First-principles data

compound  space group  case  theory  Eg of the adopted band structure in HSE06 with spin-orbit interaction [eV]
monoclinic ordered AgGa₀.₅Al₀.₅SeS  C2  -  r2SCAN's bands fitted to HSE06's (with spin-orbit coupling)  2.25
wurtzite CdS  P63mc  temperature: 900, bands: hse06, carriers: holes, doping: 19  r2SCAN's bands fitted to HSE06's (with spin-orbit coupling)  2.21
rhombohedral lithium metavanadate  R3̄  -  r2SCAN's bands fitted to HSE06's (with spin-orbit coupling)  4.08
tetragonal Ag2 Si1 Te4 Zn1  I4̄2m  -  r2SCAN's bands fitted to HSE06's (with spin-orbit coupling)  0.88
monoclinic Ga2 In1 Te3  C2/m  -  r2SCAN's bands fitted to HSE06's (with spin-orbit coupling)  1.67
tetragonal ordered Mg₀.₂₅Zn₀.₇₅Te  I4̄2m  -  r2SCAN's bands fitted to HSE06's (with spin-orbit coupling)  2.11
orthorhombic germanium(II) telluride  Pnma  -  r2SCAN's bands fitted to HSE06's (with spin-orbit coupling)  0.57
BiRhS  P213  -  r2SCAN's bands fitted to HSE06's (with spin-orbit coupling)  0.75
hexagonal lanthanum(III) fluoride  P6₃/mmc  -  r2SCAN's bands fitted to HSE06's (with spin-orbit coupling)  9.45
trigonal In1 Se3 Si1  P3̄1m  -  r2SCAN's bands fitted to HSE06's (with spin-orbit coupling)  1.62
cubic Cu3 La3 Sb4  I4̄3d  -  r2SCAN's bands fitted to HSE06's (with spin-orbit coupling)  0.41
monoclinic Se2 Te1  C2  -  r2SCAN's bands fitted to HSE06's (with spin-orbit coupling)  1.05
cubic ordered Mg₀.₇₅Zn₀.₂₅Se  P4̄3m  -  r2SCAN's bands fitted to HSE06's (with spin-orbit coupling)  3.11
orthorhombic In1 N4 P1 Zn2  Pmn2₁  -  r2SCAN's bands fitted to HSE06's (with spin-orbit coupling)  2.82
CaGa2S4  Cccm  -  r2SCAN's bands fitted to HSE06's (with spin-orbit coupling)  3.78
orthorhombic Ga4 Se3  Pnnm  -  r2SCAN's bands fitted to HSE06's (with spin-orbit coupling)  1.09